compound & space group & system & method & remark & result \\
\hline
bixbyite In$_{2}$O$_{3}$ & Ia$\bar{3}$, no. 206 & $\mathrm{Mg_{In}}$ defect, 6-fold O-coordinated In site, mean distance 2.19 Å, total magnetic moment 1 μB for q = 0 and 0 μB for q = -1, metastable configuration for q = -1 & HSE06 hybrid DFT & the same atoms are lower as another defect & ε(0/−) − E$_{v}$ 0.80 eV; E$_{c}$ − ε(0/−) 1.80 eV \\
interstitial H in amorphous In-Ga-Sn-Zn oxide (In:Ga:Sn:Zn = 2:1:1:2) & - & mean value over the sites & HSE06 (relaxed in HSE06) & a learned potential made the glass; not checked against measurements; in r2SCAN it would probably ionise first at some sites & lowest barrier for a single H hop between metal atoms, charge state -1 0.98 eV \\
alpha-Al2O3 & R-3c & Mg on Al's site next to Y on Al's site, charge 0, spin 1/2, about C1 symmetry & HSE06 hybrid DFT & - & total net spin on aluminum atoms -0.01 electrons; total net spin on magnesium atoms 0.00 electrons; total net spin on oxygen atoms 1.01 electrons; total net spin on yttrium atoms 0.01 electrons \\
interstitial H near the interfaces of HfO$_{2}$ over SiO$_{2}$ on Si(001) & - & lower Si(001)/a-SiO$_{2}$ interface 4, 0.5 Å into the SiO$_{2}$, coordinated to 1 O at q = +1, to 1 Si at q = -1 & HISS & one site in one model; its depth differs with its charge; the same calculation in HSE06 missed its lab check & +1/-1 trap level above the silicon valence band edge 0.68 eV \\
Ge(111) with one H bonded to every outermost Ge atom & - & etch step (*Ge)SiBr3 + H(g) → *Ge• + SiHBr3(g) (H• breaking the last Si-Ge back bond, from the Si side), simulation cell with a 1.25 nm² cross-section parallel to the surface & r²SCAN+rVV10 & not checked against measurements & net reaction energy including product desorption, relative to the separated reactants -0.96 eV; reaction energy from the separated reactants to the adsorbed products, before desorption -1.32 eV; desorption energy of the product molecule 0.36 eV \\
the reaction MoCp2Cl2* → MoCp2Cl* + Cl* on Mo(110) precovered with 3.4 C2H5 per nm² & - & 1.75 nm² cell & RPBE//rev-vdW-DF2 & an adsorbed state may be short-lived; it may split as it lands & transition-state energy relative to the adsorbed reactant 0.45 eV \\
the reaction NiCp(NO)* + H* → Ni(NO)* + CpH* on Al-terminated NiAl(100) & - & - & r²SCAN+rVV10//rev-vdW-DF2 & the same calculation in rev-vdW-DF2 missed its lab check; an adsorbate's ring lies on the surface, and has nearly left its metal; only an estimate, as no saddle converged & ΔE‡ from the separately adsorbed reactants 2.07 eV \\
Au & Fm-3m & Cr migration by the vacancy mechanism, on Au's site, paired with a vacancy of Au & PBEsol on r²SCAN geometries & not checked against measurements & 3D migration barrier 1.02 eV; energy of the highest solute–vacancy exchange transition state above the lowest-energy solute–vacancy pair 1.02 eV; solute–vacancy binding energy (positive = attractive) 0.01 eV \\
amorphous Ga-Zn oxide (Ga:Zn = 1:2) & - & O atom (neighbours Ga at 1.83 Å (which has 3 O), Ga at 1.88 Å (5 O), Zn at 2.01 Å (4 O); 2.88 Å from the defect) at an O vacancy holding one H (charge 0; as H on metal; the missing O was bonded to 3 Ga; nearest metals Ga at 1.7 Å, Ga at 1.9 Å, Ga at 2.3 Å, Zn at 3.4 Å and Zn at 3.7 Å) & r2SCAN meta-GGA & a learned potential made the glass; it may ionize in a larger cell; this form is never the stable one in HSE06 & local s spin magnetization inside the PAW sphere 0.010 electrons; p component of the local spin magnetization in the PAW sphere 0.035 electrons \\
Ga on As's site near the interface of Al2O3 on cation-terminated In0.5Ga0.5As(001) & - & 4.7 Å into the In0.5Ga0.5As from interface 2, the lower cation-terminated (001) face of In0.5Ga0.5As against Al2O3, at a site bonded to 2 Ga + 2 In & TASK & one site in one model; shallow levels aren't counted & charge state with minimum formation energy at the In$_{0.5}$Ga$_{0.5}$As VBM 0.00 e; favored charge state under n-type-limit conditions, E$_{F}$ = E$_{C}$ of In$_{0.5}$Ga$_{0.5}$As -2 e \\
amorphous In-Zn-O with In:Zn = 1:1 & - & O atom (bonded to 2 In and 2 Zn; 3.01 Å from the defect) at interstitial H (charge -1; as H on metal; nearest metals In at 1.8 Å, Zn at 2.6 Å, In at 3.1 Å, Zn at 3.1 Å and Zn at 3.1 Å) & LAK on r²SCAN geometries & such values missed their lab check; a learned potential made the glass; usually not the lowest form at this charge & ¹⁷O quadrupolar coupling constant C_Q -2.11 MHz \\
amorphous 2:1:3 indium-gallium-zinc oxide & - & O atom (bonded to 2 In and 1 Ga; 2.94 Å from the defect) at an O vacancy (charge +2; the missing O was bonded to 1 In and 3 Zn; nearest metals Zn at 1.9 Å, Zn at 2.1 Å, In at 2.5 Å, Zn at 2.6 Å and Zn at 3.1 Å) & HSE06 on r²SCAN geometries & such values missed their lab check; a learned potential made the glass & ¹⁷O quadrupolar coupling constant C_Q 5.61 MHz \\
aqueous-phase Ti–O bond scission in the TiO$_{2}$ cluster model Ti(OH)$_{3}$-OTi(OH)$_{3}$ by HO$_{2}$⁻ without O–O cleavage in the anion & - & 3 additional explicit water molecules, 1 M etchant, pathway in which the metal first binds the incoming group & PBE0-D3(BJ)/SMD//B3LYP-D4 & this method missed its lab check; in ωB97M-V/SMD it lies below a neighboring minimum, so is no barrier from that side; includes the metal's uptake of water; the metal may hold too few waters; forms with a further bridge, which can be much lower, were left out & TS3 free energy referenced to the free reactants (H transfer, 25 °C) -39.8 kJ mol⁻¹ \\
amorphous 5:1:3 indium-gallium-zinc oxide & - & H atom (neighbours Ga at 1.63 Å (which has 4 O), Zn at 1.72 Å (4 O); nearest O at 2.42 and 2.45 Å) at an O vacancy holding two H (charge 0; as two H on metals; the missing O was bonded to 2 In, 1 Ga and 1 Zn; nearest metals Zn at 2.1 Å, Ga at 2.1 Å, In at 2.2 Å, In at 2.3 Å and In at 3.4 Å) & LAK on r²SCAN geometries & such values missed their lab check, which had only other elements; a learned potential made the glass & ²H quadrupole coupling C_Q (eQV_zz/h) 0.077 MHz; EFG asymmetry parameter η 0.26 \\
W(110), with half a layer of O in threefold hollows (2×1) & - & Cl atom (in Cl3Hf; bonded to Hf, and to W of the surface) of reacted HfCl4 (split into Cl3Hf (on O and W) and Cl (on W)), coverage 0.88 per nm² & RPBE ΔSCF on r²SCAN+rVV10 geometries & not checked against measurements; other products may be lower & Cl 2p3/2 BE shift (after adding the work function of the surface without adsorbates, reference: Cl attached to Hf in HfCl$_{4}$ vapor) -2.10 eV \\
one Zr atom on suspended single-layer 1T-TiS$_{2}$ with a closest-spaced pair of V_S, one per face & - & - & RPBE on r²SCAN+rVV10 geometries & the same calculation in r2SCAN+rVV10 missed its lab check; the empty opening is metastable; at its deepest site the atom has taken the place of one Ti, which it pushed off; a lower state that displaces an atom of the sheet isn't counted & E$_{bind}$ at the most favourable binding site, free-atom reference, positive when bound 6.58 eV; energy of the lowest-energy site referenced to the adatom on the pristine sheet -0.41 eV \\